compound  space group  case  method  remark  result
diamond-cubic Ge  Fd-3m  Al on Ge's site next to As on Ge's site  HSE06 hybrid DFT  -  binding energy (energy cost of separating the pair) for Al_Ge^{-} + As_Ge^{+} ⇌ (Al_Ge–As_Ge)^{0} 0.60 eV
m-ZrO2  -  calcium–fluorine complex (Ca_Zr–F_i)  HSE06 hybrid DFT  Ca_Zr–F_i can rearrange into a lower defect; F_i can rearrange into a lower defect  binding energy (energy cost of separating the pair) for Fermi level in the middle of the gap 0.12 eV; binding energy (energy cost of separating the pair) for Fermi level at the conduction band minimum 0.12 eV
bixbyite In2O3  -  tin–vacancy complex (Sn_In–V_In)  r2SCAN meta-GGA  the host may rearrange around Sn_In–v_In(+1)  binding energy (energy cost of separating the pair) for Sn_In^{+} + V_In^{0} ⇌ (Sn_In–V_In)^{+} 0.44 eV
BN  F-43m  Si on B's site next to interstitial H  PBE0  -  binding energy (energy cost of separating the pair) for Si_B^{+} + H_i^{+} ⇌ (Si_B–H_i)^{2+} -0.68 eV; binding energy (energy cost of separating the pair) for Si_B^{+} + H_i^{-} ⇌ (Si_B–H_i)^{0} 2.26 eV
GaN  -  manganese–phosphorus complex (Mn_Ga–P_N)  HSE06 hybrid DFT  -  binding energy (energy cost of separating the pair) for Fermi level at the valence band maximum 0.73 eV; binding energy (energy cost of separating the pair) for Fermi level in the middle of the gap 0.69 eV; binding energy (energy cost of separating the pair) for Fermi level at the conduction band minimum -0.03 eV; binding energy (energy cost of separating the pair) for neutral defects 0.69 eV
α-Al2O3  -  fluorine–lanthanum complex (F_O–La_Al)  HSE06 hybrid DFT  the host may rearrange around F_O–La_Al(+3)  binding energy (energy cost of separating the pair) for Fermi level at the valence band maximum -0.18 eV
rutile GeO2  P42/mnm  antimony–hydrogen complex (Sb_Ge–H_i)  HSE06 hybrid DFT  -  binding energy (energy cost of separating the pair) for Fermi level at the valence band maximum -0.51 eV; binding energy (energy cost of separating the pair) for Fermi level in the middle of the gap -0.51 eV; binding energy (energy cost of separating the pair) for Fermi level at the conduction band minimum -0.51 eV; binding energy (energy cost of separating the pair) for neutral defects -0.51 eV
HfZrO4  Pc  Si on Hf's site next to a vacancy of Zr, an ordered alloy  HSE06 hybrid DFT  Si_Hf–v_Zr(0) can rearrange into a lower defect; the host may rearrange around Si_Hf–v_Zr(0); Si_Hf–v_Zr can rearrange into a lower defect; v_Zr(0) can rearrange into a lower defect; the host may rearrange around v_Zr(0); v_Zr can rearrange into a lower defect  binding energy (energy cost of separating the pair) for Fermi level at the host's own trapped hole's level 0.07 eV; binding energy (energy cost of separating the pair) for neutral defects 0.76 eV
beta-Si3N4  -  germanium–phosphorus complex (Ge_Si–P_Si)  PBE0  -  binding energy (energy cost of separating the pair) for Ge_Si^{0} + P_Si^{+} ⇌ (Ge_Si–P_Si)^{+} 0.06 eV; binding energy (energy cost of separating the pair) for Ge_Si^{0} + P_Si^{-} ⇌ (Ge_Si–P_Si)^{-} 0.18 eV
InGaZnO4  P2/m  tin–vacancy complex (Sn_Ga–V_In), ordered alloy phase  HSE06 hybrid DFT  Sn_Ga–v_In(-2) can rearrange into a lower defect; Sn_Ga–v_In can rearrange into a lower defect  binding energy (energy cost of separating the pair) for Sn_Ga^{+} + V_In^{3-} ⇌ (Sn_Ga–V_In)^{2-} 0.94 eV
tetragonal rutile SnO2  -  aluminum–niobium complex (Al_Sn–Nb_Sn)  HSE06 hybrid DFT  -  binding energy (energy cost of separating the pair) for Al_Sn^{0} + Nb_Sn^{+} ⇌ (Al_Sn–Nb_Sn)^{+} 0.15 eV; binding energy (energy cost of separating the pair) for Al_Sn^{-} + Nb_Sn^{+} ⇌ (Al_Sn–Nb_Sn)^{0} 0.52 eV
α-quartz SiO2  P3221  aluminum–hafnium complex (Al_Si–Hf_Si)  PBE0  -  binding energy (energy cost of separating the pair) for Al_Si^{0} + Hf_Si^{0} ⇌ (Al_Si–Hf_Si)^{0} 0.13 eV; binding energy (energy cost of separating the pair) for Al_Si^{-} + Hf_Si^{0} ⇌ (Al_Si–Hf_Si)^{-} -0.17 eV